Calculated properties

According to r2SCAN+U+rVV10, FePdBr5 (C2/c, no. 15) has an effective mass of electrons normal to the (100) plane of 0.43 mₑ and an electron effective mass along c of 2.6 mₑ.

According to r2SCAN, Hf3Cu4Sn2 (P-62m, no. 189) has a reflectance at 450 nm of 50 %, a reflectance at 550 nm of 52 %, a reflectance at 633 nm of 54 % and a reflectance at 650 nm of 54 %.

At the r2SCAN+rVV10 level, C8H5ClN2O2 (P21/c, no. 14) shows a NN H–O separation of 1.00 Å, a NN H–N separation of 1.03 Å, a NN C–H separation of 1.08 Å, a NN C–O separation of 1.24 Å, a NN C–N separation of 1.29 Å and a C–C nearest-neighbor distance of 1.38 Å.

According to r2SCAN, Zn3In2O6 (P21/m) has an electron effective mass me* along the b direction of 0.20 mₑ, an electron effective mass me* along the a direction of 0.20 mₑ and an effective electron mass along c* of 0.23 mₑ.